crystal, case, functional, remark, result
surface-fluorinated (-111)-oriented monoclinic HfO2 (fluorine areal density 18.3 nm⁻²), "surface F atom (bonded to 3 Hf; 3.6 Å below the adsorbate-free surface's top heavy atom; one of 2 alike) beside intact adsorbed AlMe3, θ = 0.76 nm⁻²", PBEsol ΔSCF on r²SCAN+rVV10 geometries, "its lab check passed, but had no case like this; the surface is metastable, as it has a lower form; partly dissociated, with a bond stretched by over 18%; at best metastable, as a reacted form is lower; a bond of the surface opens", "F 1s BE (vs. E_vac of the adsorbate-free surface, one-point calibration to experiment) 692.59 eV"
adsorbate-free Co(0001), "F atom (in F5W; bonded to W) of the adsorbed product of the step WF6 → WF5* + F*, θ = 1.19 nm⁻²", r²SCAN ΔSCF on r²SCAN+rVV10 geometries, "its lab check passed, but had no case like this; the product may have lower forms", "E_B(F 1s) (E_F = 0, calibrated to one experimental line) 684.25 eV"
a-SiO2 functionalized with OH at 4.1 groups/nm², "F atom (in F3Nb; bonded to Nb; one of 3 alike) of the adsorbed product of the step O-H* + O-NbF4* → (O)2NbF3* + HF (earlier: NbF5 monomer binds at O-H and loses F as HF), θ = 0.69 nm⁻²", PBEsol ΔSCF on r²SCAN+rVV10 geometries, "its lab check passed, but had no case like this; one small patch, and a learned potential made the glass; the surface is metastable, as it has a lower form; the product may have lower forms", "F 1s BE (vs. E_vac of the adsorbate-free surface, one-point calibration to experiment) 691.00 eV"
bare TiN (100) substrate, "F atom (bonded to C, and to Ti of the surface; one of 2 alike) of intact adsorbed CH2F2, θ = 0.86 nm⁻²", r²SCAN ΔSCF on r²SCAN+rVV10 geometries, "its lab check passed, but had no case like this; the hole is probably overscreened in this small cell", "E_B(F 1s) (E_F = 0, calibrated to one experimental line) 689.05 eV"
adsorbate-free Pd(111), "F atom (in F5W; bonded to W; F-W 1.87 Å) of the adsorbed product of the step WF6 → WF5* + F*, θ = 0.95 nm⁻²", r²SCAN ΔSCF on r²SCAN+rVV10 geometries, "its lab check passed, but had no case like this; the product may have lower forms; a charge-transfer final state, so the main line may lie higher", "E_B(F 1s) (E_F = 0, calibrated to one experimental line) 683.22 eV"
amorphous Al2O3 with 7.2 F atoms/nm², "surface F atom (bonded to 2 Al; 0.1 Å above the adsorbate-free surface's top heavy atom) beside reacted CF2 (split into CF (on Al and O) and F (on Al)), θ = 0.90 nm⁻²", r²SCAN ΔSCF on r²SCAN+rVV10 geometries, "its lab check passed, but had no case like this; one small patch, and a learned potential made the glass; the surface is metastable, as it has a lower form; other products may be lower", "F 1s BE (vs. E_vac of the adsorbate-free surface, one-point calibration to experiment) 692.98 eV"
bare W(110), "F atom (in CF; bonded to C) of reacted CF2 (split into CF (on W) and F (on W)), coverage 0.88 per nm²", PBEsol ΔSCF on r²SCAN+rVV10 geometries, "its lab check passed, but had no case like this; other products may be lower", "E_B(F 1s) (E_F = 0, calibrated to one experimental line) 685.22 eV"
adsorbate-free Al(111), "F atom (in C4F4; bonded to C; one of 4 alike) of reacted hexafluorobutadiene (split into 2 × F (on Al) and C4F4 (on Al)), θ = 0.91 nm⁻²", PBEsol ΔSCF on r²SCAN+rVV10 geometries, "its lab check passed, but had no case like this; other products may be lower", "E_B(F 1s) (E_F = 0, calibrated to one experimental line) 685.49 eV"
Ru(0001)-(2×2) with 0.25 ML of O in hcp sites, "F atom (bonded to Ti; one of 2 alike) of intact adsorbed TiF4, θ = 0.99 nm⁻²", PBEsol ΔSCF on r²SCAN+rVV10 geometries, "its lab check passed, but had no case like this; a bond of the surface opens", "E_B(F 1s) (E_F = 0, calibrated to one experimental line) 683.53 eV"
"fluorinated ZnO(10-10) surface of wurtzite, 11.9 F per nm²", "F atom (bonded to 3 Zn of the surface) of reacted HF (split into F (on Zn) and H (on O)), θ = 0.75 nm⁻²", HSE06 ΔSCF on r²SCAN+rVV10 geometries, "its lab check passed, but had no case like this; the surface is metastable, as it has a lower form; other products may be lower", "F 1s BE (vs. E_vac of the adsorbate-free surface, one-point calibration to experiment) 691.55 eV"
bare GaAs(110), "F atom (bonded to C; 3.6 Å above the adsorbate-free surface's top heavy atom; one of 3 alike) of intact adsorbed hexafluoroacetylacetone (enol), coverage 0.74 per nm²", PBEsol ΔSCF on r²SCAN+rVV10 geometries, "its lab check passed, but had no case like this", "F 1s BE (vs. E_vac of the adsorbate-free surface, one-point calibration to experiment) 692.25 eV"
"Si(100)-(2×1), with one OH and one H on each dimer, and every OH on the same side of the row", "F atom (in F2S, which has no bond to the surface; bonded to S; one of 2 alike) of reacted SF4 (split into F2S (with no bond to the surface) and 2 × F (on Si)), coverage 0.85 per nm²", HSE06 ΔSCF on r²SCAN+rVV10 geometries, "its lab check passed, but had no case like this; the surface is metastable, as it has a lower form; other products may be lower; less sure, as electrons probably drifted into a level that the hole pulls down; a charge-transfer final state, so the main line may lie higher", "F 1s BE (vs. E_vac of the adsorbate-free surface, one-point calibration to experiment) 691.63 eV"
bare In0.5Ga0.5As(110), "F atom (in F2N; bonded to N; one of 2 alike) of reacted NF3 (split into F2N (on As) and F (on Ga and In)), coverage 0.69 per nm²", r²SCAN ΔSCF on r²SCAN+rVV10 geometries, "its lab check passed, but had no case like this; the alloy is an ordered stand-in; other products may be lower; less sure, as electrons probably drifted into a level that the hole pulls down", "F 1s BE (vs. E_vac of the adsorbate-free surface, one-point calibration to experiment) 690.46 eV"
surface-hydroxylated anatase TiO2(001) (4.7 OH_t/nm²), "F atom (bonded to Cl, and to Ti of the surface) of intact adsorbed ClF3, θ = 0.78 nm⁻²", r²SCAN ΔSCF on r²SCAN+rVV10 geometries, "its lab check passed, but had no case like this; the real surface's full reconstruction is left out; partly dissociated, with a bond stretched by over 18%; less sure, as electrons probably drifted into a level that the hole pulls down", "F 1s BE (vs. E_vac of the adsorbate-free surface, one-point calibration to experiment) 691.57 eV"
"La2O3(0001) (hexagonal phase, clean surface)", "F atom (bonded to 3 La of the surface; F-surface La 2.45 to 2.60 Å; one of 2 alike) of reacted NF3 (split into NO (with O from the slab, on La and O) and 3 × F (on La)), θ = 0.83 nm⁻²", HSE06 ΔSCF on r²SCAN+rVV10 geometries, "its lab check passed, but had no case like this; other products may be lower; a little less sure, as it converged slowly", "F 1s BE (vs. E_vac of the adsorbate-free surface, one-point calibration to experiment) 688.03 eV"
"ZrO2(-111) (monoclinic, hydroxylated, bridging OH at 4.5 nm⁻²)", "F atom (bonded to C; one of 2 alike) of intact adsorbed CHF3, θ = 0.75 nm⁻²", PBEsol ΔSCF on r²SCAN+rVV10 geometries, "its lab check passed, but had no case like this", "F 1s BE (vs. E_vac of the adsorbate-free surface, one-point calibration to experiment) 693.61 eV"